{"compound": "methylated amorphous SiO2 as a model for SiOCH, with 2.8 Si–CH3 nm⁻² and 1.4 OH nm⁻²", "system": "(1-ethyl-1,4-cyclohexadiene)(ethylbenzene)ruthenium adsorbed on a full inhibitor layer of (dimethylamino)trimethylsilane (bound by SiMe3(NMe2) + H* → SiC3H9* + C2H7N; 0.7 per nm²), 1.45 nm² cell", "method": "optB88-vdW//r2SCAN+rVV10", "remark": "not checked against measurements; crowded by its periodic images; one patch of a glass that a learned potential made; the slab may have a lower form", "adsorption energy for molecular (undissociated) adsorption, negative if favourable [eV]": -1.10}